DFT results

compound, symmetry, case, theory, calculated smallest valence-to-conduction band gap at the same k-point [eV]
Ge3Si, P21/m, "(100) surface, 13.7 Å film, hydrogen-capped", HSEsol, 1.326